Computed values

reaction AlCl3* → AlCl2* + Cl* on Al/Ni-terminated NiAl(110) precovered with 7.5 Cl per nm², A = 0.94 nm²
functional: harmonic transition-state theory on rev-vdW-DF2
remark: this method missed its lab check on clean surfaces' barriers; the layer rearranges into a higher form than its reference, and a lower one may exist; an adsorbed state may be short-lived; the barrier may be too high, as the path starts above the reactants' lowest state; the saddle has no imaginary mode on a rigid slab; may be too fast, as any rise to the separated fragments isn't counted
log10 of the forward rate constant in s⁻¹ at 200 °C: 3.9
log10 of the forward rate constant in s⁻¹ at 300 °C: 5.4
log10 of the forward rate constant in s⁻¹ at 400 °C: 6.4

amorphous MoO₃ with an OH density of 4.1 nm⁻², as a model of native Mo oxide, reaction O-H* + MoO2Br2 → O-MoO2Br* + HBr, supercell area of 1.46 nm²
functional: r2SCAN+rVV10
remark: this method missed its lab check on barriers; from a constrained structure, not a true saddle; one patch of a glass that a learned potential made
activation energy from the adsorbed state: 0.98 eV
ΔETS (vs. separated reactants): 0.02 eV

clean amorphous InGaZnO₄ surface, B atom (bonded to 3 Cl, and to O of the surface) of intact adsorbed BCl3, adsorption density 0.86 nm⁻²
functional: PBEsol ΔSCF on r2SCAN+rVV10 geometries
remark: its lab check passed, but had no case like this; one small patch, and a learned potential made the glass; partly dissociated, with a bond stretched by over 18%; at best metastable, as a reacted form is lower
binding energy Eb of the boron 1s level with respect to the vacuum level of the surface without adsorbates (calibrated to one measured line): 198.87 eV

gas-phase dissociative ionization e⁻ + Mo(iPr)F5 → MoF5 + iPr⁺ + 2 e⁻
functional: r2SCAN-D4//ωB97X-D3(BJ)
remark: not checked against measurements
reaction threshold energy from thermochemistry at 0 K: 8.64 eV

amorphous In-Ga-Zn oxide (In:Ga:Zn = 1:3:2), O atom (bonded to 1 In, 1 Ga and 2 Zn at 1.82 to 2.32 Å), defect-free, quenched sample 4
functional: LAK on r2SCAN geometries
remark: such values missed their lab check; a learned potential made the glass; the sign means little, as η is near 1
¹⁷O QCC (C_Q): 2.90 MHz

vertical heterostructure of one ZrSe₂ monolayer on one polar α-In₂Se₃-type In₂S₃ monolayer, 1×1-on-1×1 interface, polar layer strained to the common lattice, its dipole oriented away from the ZrSe₂ adjoining its hexacoordinate side
functional: rev-vdW-DF2 with spin-orbit coupling
remark: not checked against measurements; rough, as the gap is nearly or fully closed
Ev(ZrSe₂) − Ev(polar layer): 1.268 eV
ZrSe₂ VBM with respect to the vacuum level below the polar layer: -4.328 eV
energy of the ZrSe₂ conduction band minimum minus that of the polar layer: 0.229 eV
EC of ZrSe₂ relative to E_vac on the polar-layer side of the stack: -4.093 eV

third intermediate in the aqueous oxidation of the In-N bond of In(OH)2(H2O)-NH2 (a cluster model of InN) by Br2, 3 further explicit waters, etchant at 1 mol/L, multistep oxidation; at this point: with the bond whole and a new group other than water on the metal after the oxidant has split
functional: B3LYP-D4/C-PCM
In–N(leaving group) distance: 2.380 Å
In–Br bond distance (new bond): 2.559 Å
angle between the newly bound group and the leaving group at the reaction center: 95 degrees

gas-phase reaction GeEt4 → GeHEt3 + C2H4
functional: transition-state theory on ωB97M-V//PBE0-D3(BJ)
remark: not checked against measurements
log10 of the high-pressure-limit unimolecular rate constant k∞ in s⁻¹ at 200 °C: -27.6
log10 of the high-pressure-limit unimolecular rate constant k∞ in s⁻¹ at 300 °C: -20.3
log10 of the high-pressure-limit unimolecular rate constant k∞ in s⁻¹ at 400 °C: -15.1

hydroxylated (0001) surface of wurtzite ZnO with 5.6 nm⁻² bridging OH, after Cl-for-OH exchange of 1.8 nm⁻², cell area 1.08 nm²
functional: r2SCAN+rVV10
remark: a rebuilt layer, which a real surface needn't reach; from a provisional projection; the polar slab has an unscreened field
ICOHP(Cl-Zn), mean for added Cl bonded to 2 Zn: -1.23 eV
mean BO(Cl–Zn) by ICOBI, added Cl bonded to 2 Zn: 0.20

MFM capacitor at V = 0 (film: Pca21 Hf₀.₅Zr₀.₅O₂ (111), both electrodes: Ru (0001)), 6 cation planes thick, ordered alloy, hcp Ru strained to fit the film, abrupt single-domain model, polarization counted from cubic fluorite, with 1/2 O added and 1/2 H added for each outermost cation at its top interface
functional: RPBE on r2SCAN+rVV10 geometries
remark: not checked against measurements
Δ[(φn,top + φn,bottom)/2] between polarization states (up − down): 0.10 eV
energy per unit area for upward polarization relative to downward: -0.25 J/m2

interstitial hydrogen in an amorphous Ta₂O₅ stack between TiN(001) electrodes, enriched by 5.2 O per nm², 2.4 Å from the outermost electrode layer at interface 1, areal density 8.6×10¹³ cm⁻²
functional: DFT (PBEsol)
remark: one site in one model; not checked against measurements
E_f(EF,electrode) relative to molecular H₂: -0.56 eV

gas-phase dissociative electron attachment e⁻ + Mo(MeCp) → Mo + MeCp⁻
functional: r2SCAN-D4//ωB97X-D3(BJ)
remark: not checked against measurements
reaction threshold energy from thermochemistry at 0 K: 0.47 eV

reaction Ta((CH3)3CN)(N(CH3)2)3* + H* → Ta((CH3)3CN)(N(CH3)2)2* + HN(CH3)2* on Si-terminated TaSi2(10-12)
functional: RPBE//rev-vdW-DF2
remark: this method puts whole depositions too far uphill
reaction energy for separately adsorbed reactants and products: -0.95 eV

amorphous phase of In₂O₃, reaction In-O + HF → In-F + H-O of one molecule with one In-O bond, min. found across such bonds
functional: r2SCAN on r2SCAN+rVV10 geometries
remark: the same calculation in r2SCAN+rVV10 missed its lab check on reaction energies; a learned potential made the glass; the search is unsure in glasses with a metal; the attacked bond doesn't fully break
net reaction energy E_rxn (reference: molecule in vacuum and empty glass matrix, negative values favorable): -1.23 eV

one Zn atom on a free-standing pristine PtSe₂ monolayer with the octahedral 1T structure, at its adsorption site
functional: r2SCAN+rVV10
Bader charge of Zn: 0.49 e
Hirshfeld moment on Zn: 0.00 μ_B
total magnetic moment: 0 μ_B
shortest zinc–selenium distance: 2.55 Å

InP (space group F-43m) doped with 7.3×10²⁰ cm⁻³ S occupying 3.7% of the P sublattice, non-SOC calculation, ordered array of charge-neutral dopants, undoped r2SCAN+rVV10 cell parameters
functional: DFT (r2SCAN)
remark: the same calculation in HSE06 missed its lab check
theoretical doping-induced band gap change between the host-like band edges: -0.079 eV

bare copper(111), reaction C2H3O2* → CH3* + CO2 at a full inhibitor layer of acetic acid (bound by AcOH → C2H3O2* + ½ H2; 6.7 per nm²), supercell area of 1.48 nm²
functional: optB88-vdW//r2SCAN+rVV10
remark: r2SCAN+rVV10 missed its lab check on layers' densities and losses; a surface atom is also pulled from its site
ΔE‡: 2.33 eV

CuAl (space group C2/m), (201) surface, outer planes as cut: AlCu/Al/Cu2/Cu at depths of 0.0/0.1/0.7/0.8 Å, axes: 12.1 × 4.1 × 6.9 Å
functional: optB88-vdW//rev-vdW-DF2
remark: not checked against measurements
E_surf (at mid-range chemical potentials): 1.34 J/m2

WO(OH)* → WO* + OH* on W(110)
functional: rev-vdW-DF2
remark: this method puts whole depositions too far uphill
reaction energy for separately adsorbed reactants and products: 0.76 eV

V_Ti at the Si/Ti-terminated C49 TiSi₂(001) surface, bulk-truncated surface
functional: DFT (r2SCAN)
remark: not checked against measurements; a lower form of the defect may exist; may not be converged with the cell's size; uses lower magnetic states in which it wasn't relaxed; this ideal face wouldn't be stable in equilibrium
effective energy of formation at 300 °C with respect to the bulk stoichiometric crystal: 0.56 eV

reaction Cu(cod)* → Cu(cyclo[CH2CH2CHCHCH2CHCHCH])* + H* on Al-terminated θ-CuAl2(001), cod: 1,5-cyclooctadiene
functional: optB88-vdW//rev-vdW-DF2
remark: this method puts whole depositions too far uphill
reaction energy for separately adsorbed reactants and products: 0.06 eV

Ne + Nb system (two neutral atoms in free space), spin-polarized (unrestricted), lowest state found
functional: scalar-relativistic PBE0
remark: unlike r2SCAN's
number of unpaired electrons (nα − nβ) at r = 1.4 Å: 3

amorphous HfO₂/amorphous InGaZnO₄ heterostructure, Zn atom (bonded to 5 O at 1.96 to 2.27 Å; 2.7 Å from the defect's centre; 0.3 Å into the amorphous InGaZnO4 from the interface) at an O vacancy with added H (charge +3; 0.2 Å into the amorphous InGaZnO4 from the interface) in a stack
functional: r2SCAN ΔSCF on HSE06 geometries
remark: atoms' shifts narrowly missed their lab check; one small model of the interface; includes a wider rearrangement of the stack; atoms move off their sites; the passivant doesn't stay bonded at the defect
Zn 2p binding energy shift relative to the average inside the defect-free amorphous InGaZnO₄: -0.21 eV

third intermediate in the aqueous cleavage of the Si-O bond of Si(OSiH3)F2-OSiH3 (a cluster model of SiO2) by F⁻ with NH4⁺, 3 further explicit waters, etchant at 1 mol/L, its parts already together, associative path; at this point: adduct
functional: ωB97M-V/SMD//B3LYP-D4
Si-O WBO (bond to leaving group): 0.55
q_IAO(central Si): 1.93 e
IAO-derived partial atomic charge on the O being displaced: -1.01 e